Calculated properties

Formula; Symmetry; System; Functional; Result
Y2SiTe; P4/mmm; -; hybrid DFT (HSE06); lowest optical phonon at the zone centre (negative if imaginary) 66.10 cm⁻¹
rhombohedral Ge₂HfN₄; R3m; -; DFT (r2SCAN); "lowest optical phonon at the zone centre (negative if imaginary) 93.34 cm⁻¹; mean lattice thermal conductivity at 300 K 4.850 W/(m K); lattice thermal conductivity across the c axis at 300 K 4.860 W/(m K); lattice thermal conductivity along the c axis at 300 K 4.831 W/(m K); mean lattice thermal conductivity at 300 K with a single isotope of each element 4.874 W/(m K)"
NiPt2; I4/mmm; -; DFT (r2SCAN); lowest optical phonon at the zone centre (negative if imaginary) 90.82 cm⁻¹
cubic MgNbOsGa intermetallic; F4̄3m; -; hybrid DFT (HSE06); lowest optical phonon at the zone centre (negative if imaginary) 165.3 cm⁻¹
VGeAs; I4mm; -; N12; lowest optical phonon at the zone centre (negative if imaginary) 168.6 cm⁻¹
tetradymite (Bi2Te2S); R-3m; -2% uniaxial strain along [11-20]; r²SCAN+rVV10; lowest optical phonon at the zone centre (negative if imaginary) 35.98 cm⁻¹
Ca2Co3Zn; R-3m; -; MACE-MPA-0 (machine-learned potential); lowest optical phonon at the zone centre (negative if imaginary) 57.10 cm⁻¹
rhombohedral magnesium aluminum hafnium oxide (MgAl₂HfO₆); R3; -; SevenNet-l3i5 (machine-learned potential); lowest optical phonon at the zone centre (negative if imaginary) 189.2 cm⁻¹
tetragonal Ga₄CO₄; I4̄; +1% axial strain in the [110] direction; DFT (r2SCAN); "lowest optical phonon at the zone centre (negative if imaginary) 158.0 cm⁻¹; mean electronic relative permittivity 4.092; long-wavelength refractive index (mean over directions) 2.023"
orthorhombic beryllium mercury cadmium telluride (BeHgCdTe₃); Imm2; -; SevenNet-0 (machine-learned potential); lowest optical phonon at the zone centre (negative if imaginary) 26.74 cm⁻¹
cubic barium lanthanum bismuth oxide (Ba₂LaBiO₆); Fm3̄m; -; DFT (r2SCAN); lowest optical phonon at the zone centre (negative if imaginary) -141.6 cm⁻¹
tetragonal cesium calcium cadmium phosphide (Cs₂CaCdP₂); P4̄m2; -; DFT-PBEsol; lowest optical phonon at the zone centre (negative if imaginary) 55.27 cm⁻¹